harmonic transition-state theory on RPBE//rev-vdW-DF2 gives the reaction CH3OH* + F* → CH3O* + HF* on Mo(110) (remark: a lower minimum lies just before the saddle) a log10 of the forward rate coefficient in s⁻¹ per surface site at 200 °C, for unit coverages of the reactants of 8.0, a log10 of the forward rate coefficient in s⁻¹ per surface site at 300 °C, for unit coverages of the reactants of 8.9 and a log10 of the forward rate coefficient in s⁻¹ per surface site at 400 °C, for unit coverages of the reactants of 9.5. HSE06-D3(BJ)//r2SCAN+rVV10 predicts that the etch step *NH + HF(g) → F (on 1 H) + *NH-H (HF splitting its H-F bond) on GaN(10-10), with one OH on each top Ga and one H on each top N (0.99 nm² cell) (remark: the path only exchanges a proton, and ends with the molecule whole) has a calculated HOMO–LUMO gap of the thin slab at the transition state, including surface states of 3.55 eV. PBEsol on HSE06 geometries predicts that the H_i defect in zincblende gallium(III) arsenide (charge 0, spin 1/2, about C3v symmetry, nucleus: Ga with 4 As at 2.43 to 2.46 Å, 6.8 Å from the atom with the most spin, mean of 3 alike) (remark: this charge is never the stable one) has a Voronoi atomic spin population ρ of 0.013 electrons. HSE06 on r2SCAN geometries gives an In atom (neighbours O at 2.12, 2.13, 2.16, 2.18 and 2.23 Å; nearest metal Zn at 2.90 Å; 4.95 Å from the defect) at an O vacancy (charge +1; the missing O was bonded to 1 In, 1 Ga and 1 Zn; nearest metals Ga at 1.9 Å, In at 2.1 Å, Zn at 2.2 Å, Ga at 3.6 Å and Ga at 3.7 Å) in amorphous InGaZnO4 quenched at 3 K/ps (remark: a learned potential made the glass; this form is never the stable one in HSE06) a s contribution to the local spin moment in the PAW sphere of 0.004 electrons, a np↑ − np↓ within the atomic PAW sphere of 0.002 electrons and a d-orbital spin population in the atom's PAW sphere of 0.000 electrons.